Computed values

Crystal  System  Functional  Remark  Harmonic wavenumber [cm-1]
2H-MoS2  pair made of O on the S site and P on the S site (O_{S}–P_{S}), 2H polytype, at the measured lattice, charge -1, C3v symmetry, local vibrational mode: the 2nd highest of 3, 2-fold degenerate  RPBE  may lie within the host's longitudinal optical band  470